{"compound": "GaAl7N8", "space_group": "Cm, no. 8", "system": "substitutional Ce on the Ga site, ordered alloy, elemental reference states for all atomic chemical potentials", "method": "r2SCAN with HSE06 band edges", "remark": "not checked against measurements", "formation energy with Fermi level in mid gap [eV]": 0.94, "most stable charge with Fermi level in mid gap [e]": 1}
{"compound": "luzonite Ga3AlAs4", "space_group": "P-43m", "system": "Sn on Ga's site, an ordered alloy, with the pure elements as reservoirs", "method": "rev-vdW-DF2 with HSE06 band edges", "remark": "not checked against measurements", "formation energy with Fermi level in mid gap [eV]": 1.01, "most stable charge with Fermi level in mid gap [e]": 1}
{"compound": "α-As2Se3", "system": "substitutional Gd on the As site, Wyckoff 4e, CN = 3 (Se), ⟨d⟩ = 2.42 Å, μ = μ(pure element) for each species", "method": "r2SCAN+rVV10 with HSE06 band edges", "remark": "not converged with the cell's size; the guest's 4f shell is frozen; not checked against measurements", "formation energy with Fermi level in mid gap [eV]": -3.98, "most stable charge with Fermi level in mid gap [e]": 0.00}
{"compound": "Al4Sb3As", "space_group": "P-43m, no. 215", "system": "substitutional C on the As site, ordered alloy, elemental reference states for all atomic chemical potentials", "method": "rev-vdW-DF2 with HSE06 band edges", "remark": "not checked against measurements", "formation energy with Fermi level in mid gap [eV]": 1.88, "most stable charge with Fermi level in mid gap [e]": -1}
{"compound": "normal spinel MgAl2O4", "system": "substitutional Sc on the Mg site, atoms exchanged with reservoirs of the pure elements", "method": "HSE06", "remark": "a hybrid suits this metal reservoir poorly; not checked against measurements", "formation energy with Fermi level in mid gap [eV]": -1.45, "most stable charge with Fermi level in mid gap [e]": 1, "formation energy with Fermi level at valence band top (charge +1) [eV]": -5.04, "formation energy with Fermi level at valence band top (charge 0) [eV]": 1.78}
{"compound": "YAl3N4", "space_group": "Cm", "system": "Li on Y's site, an ordered alloy, with the pure elements as reservoirs", "method": "r2SCAN with HSE06 band edges", "remark": "not converged with the cell's size; not checked against measurements", "formation energy with Fermi level in mid gap [eV]": 3.08, "most stable charge with Fermi level in mid gap [e]": 0.00}
{"compound": "orthorhombic Sb2Se3", "system": "substitutional Be on the Sb site, Wyckoff position 4c, 6-fold coordinated by Se, mean distance 2.95 Å, elemental reservoirs", "method": "rev-vdW-DF2 with HSE06 band edges", "remark": "not checked against measurements", "formation energy with Fermi level in mid gap [eV]": -0.03, "most stable charge with Fermi level in mid gap [e]": -1}
{"compound": "ZrSiO4", "space_group": "I41/amd", "system": "Rh on Si's site, with the pure elements as reservoirs", "method": "HSE06", "remark": "a hybrid suits this metal reservoir poorly; not checked against measurements", "formation energy with Fermi level in mid gap [eV]": 9.34, "most stable charge with Fermi level in mid gap [e]": -1, "formation energy with Fermi level at valence band top (charge +2) [eV]": 7.19, "formation energy with Fermi level at valence band top (charge +1) [eV]": 7.72, "formation energy with Fermi level at valence band top (charge 0) [eV]": 9.43, "formation energy with Fermi level at valence band top (charge -1) [eV]": 12.57}
{"compound": "WO3", "space_group": "P21/c, no. 14", "system": "substitutional Bi on the W site, atoms exchanged with reservoirs of the pure elements", "method": "HSE06", "remark": "a hybrid suits this metal reservoir poorly; not checked against measurements", "formation energy with Fermi level in mid gap [eV]": 7.95, "most stable charge with Fermi level in mid gap [e]": -1, "formation energy with Fermi level at valence band top (charge +3) [eV]": 5.39, "formation energy with Fermi level at valence band top (charge +1) [eV]": 7.46, "formation energy with Fermi level at valence band top (charge -1) [eV]": 9.54, "formation energy with Fermi level at valence band top (charge -3) [eV]": 14.37}
{"compound": "Pb2ZrTiO6", "space_group": "R3m, no. 160", "system": "substitutional Mn on the Ti site, atoms exchanged with reservoirs of the pure elements", "method": "r2SCAN with HSE06 band edges", "remark": "not checked against measurements", "formation energy with Fermi level in mid gap [eV]": 4.16, "most stable charge with Fermi level in mid gap [e]": 0.00}
{"compound": "ferroelectric LiNbO3", "system": "substitutional Cd on the Nb site, atoms exchanged with reservoirs of the pure elements", "method": "HSE06", "remark": "a hybrid suits this metal reservoir poorly; not checked against measurements", "formation energy with Fermi level in mid gap [eV]": 8.74, "most stable charge with Fermi level in mid gap [e]": -3, "formation energy with Fermi level at valence band top (charge +3) [eV]": 7.40, "formation energy with Fermi level at valence band top (charge +2) [eV]": 8.44, "formation energy with Fermi level at valence band top (charge +1) [eV]": 9.65, "formation energy with Fermi level at valence band top (charge -3) [eV]": 16.44}
{"compound": "MgZn7Se8", "space_group": "F-43m, no. 216", "system": "W at an interstitial site, ordered alloy, elemental reference states for all atomic chemical potentials", "method": "HSE06", "remark": "a lower state may be missing; a hybrid suits this metal reservoir poorly; not checked against measurements", "formation energy with Fermi level in mid gap [eV]": 5.01, "most stable charge with Fermi level in mid gap [e]": 2, "formation energy with Fermi level at valence band top (charge +3) [eV]": 1.62, "formation energy with Fermi level at valence band top (charge +2) [eV]": 2.51, "formation energy with Fermi level at valence band top (charge +1) [eV]": 4.15, "formation energy with Fermi level at valence band top (charge 0) [eV]": 6.50}
{"compound": "MgZnSe2", "space_group": "P-4m2", "system": "La on Mg's site, an ordered alloy, with the pure elements as reservoirs", "method": "HSE06", "remark": "a hybrid suits this metal reservoir poorly; not checked against measurements", "formation energy with Fermi level in mid gap [eV]": -0.77, "most stable charge with Fermi level in mid gap [e]": 1, "formation energy with Fermi level at valence band top (charge +1) [eV]": -2.24}
{"compound": "Si2CN4", "space_group": "Aea2, no. 41", "system": "P at an interstitial site, atoms exchanged with reservoirs of the pure elements", "method": "rev-vdW-DF2 with HSE06 band edges", "remark": "a lower state may be missing; not checked against measurements", "formation energy with Fermi level in mid gap [eV]": 2.87, "most stable charge with Fermi level in mid gap [e]": -1}
{"compound": "zinc-blende CdTe", "system": "substitutional In on the Cd site, atoms exchanged with reservoirs of the pure elements", "method": "HSE06", "remark": "not checked against measurements", "formation energy with Fermi level in mid gap [eV]": 0.19, "most stable charge with Fermi level in mid gap [e]": 1, "formation energy with Fermi level at valence band top (charge +1) [eV]": -0.59}
{"compound": "MgZn3Se4", "space_group": "P-43m, no. 215", "system": "Au at an interstitial site, ordered alloy, elemental reference states for all atomic chemical potentials", "method": "rev-vdW-DF2 with HSE06 band edges", "remark": "a lower state may be missing; not checked against measurements", "formation energy with Fermi level in mid gap [eV]": 1.90, "most stable charge with Fermi level in mid gap [e]": 1}
{"compound": "Ga7AlAs8", "space_group": "F-43m, no. 216", "system": "substitutional Sb on the As site, ordered alloy, 16e Wyckoff site, 4-fold Ga coordination, average bond length 2.46 Å, chemical potentials of the pure elements", "method": "HSE06", "remark": "not checked against measurements", "formation energy with Fermi level in mid gap [eV]": 0.68, "most stable charge with Fermi level in mid gap [e]": 0.00, "formation energy with Fermi level at valence band top (charge 0) [eV]": 0.68}
{"compound": "cubic La2O3", "space_group": "Ia-3, no. 206", "system": "substitutional Si on the O site, atoms exchanged with reservoirs of the pure elements", "method": "rev-vdW-DF2 with HSE06 band edges", "remark": "an unsure finite-size correction; not checked against measurements", "formation energy with Fermi level in mid gap [eV]": 4.60, "most stable charge with Fermi level in mid gap [e]": 5}
{"compound": "CuAu-ordered GaAlAs2", "system": "substitutional Pd on the Al site, ordered alloy, elemental reference states for all atomic chemical potentials", "method": "rev-vdW-DF2 with HSE06 band edges", "remark": "not checked against measurements", "formation energy with Fermi level in mid gap [eV]": 2.33, "most stable charge with Fermi level in mid gap [e]": -1}
{"compound": "GaAlSb2", "space_group": "P-4m2, no. 115", "system": "substitutional Co on the Ga site, ordered alloy, elemental reference states for all atomic chemical potentials", "method": "HSE06", "remark": "a hybrid suits this metal reservoir poorly; not checked against measurements", "formation energy with Fermi level in mid gap [eV]": 0.65, "most stable charge with Fermi level in mid gap [e]": -1, "formation energy with Fermi level at valence band top (charge 0) [eV]": 1.11, "formation energy with Fermi level at valence band top (charge -1) [eV]": 1.20}
{"compound": "InAlP2", "space_group": "P-4m2", "system": "Pb on In's site, with the pure elements as reservoirs", "method": "rev-vdW-DF2 with HSE06 band edges", "remark": "not checked against measurements", "formation energy with Fermi level in mid gap [eV]": 1.51, "most stable charge with Fermi level in mid gap [e]": 1}
{"compound": "tetragonal BaTiO3", "system": "substitutional Ca on the Ba site, atoms exchanged with reservoirs of the pure elements", "method": "r2SCAN with HSE06 band edges", "remark": "the perfect host is probably unstable at 0 K; not checked against measurements", "formation energy with Fermi level in mid gap [eV]": 0.24, "most stable charge with Fermi level in mid gap [e]": 0.00}
{"compound": "tausonite (SrTiO3)", "system": "substitutional Ba on the Ti site, atoms exchanged with reservoirs of the pure elements", "method": "rev-vdW-DF2 with HSE06 band edges", "remark": "not converged with the cell's size; not checked against measurements", "formation energy with Fermi level in mid gap [eV]": 8.51, "most stable charge with Fermi level in mid gap [e]": -2}
{"compound": "Zn4SeS3", "space_group": "P-43m, no. 215", "system": "C at an interstitial site, ordered alloy, elemental reference states for all atomic chemical potentials", "method": "r2SCAN with HSE06 band edges", "remark": "a lower state may be missing; not checked against measurements", "formation energy with Fermi level in mid gap [eV]": 5.00, "most stable charge with Fermi level in mid gap [e]": 0.00}